r²SCAN with independent particles and HSE06's gap, at 589 nm gives Rb₅GeO₃(NH)(NH₂) (space group No. 2) (gap: HSE06, wavelength: 589, thickness: 500) a refractive index at 589 nm, if that lies below the direct gap of 1.69 and a birefringence at 589 nm, if that lies below the direct gap of 0.046.
r2SCAN gives BaMg₂Te₃ (space group No. 71) a formation energy of -1.33 eV per atom.
r2SCAN gives Zr₃N (space group No. 182) a formation energy of -1.04 eV per atom.
r2SCAN predicts that the Y₆Fe₂Ga (100) surface (space group No. 71) has a surface energy of 1.09 J/m².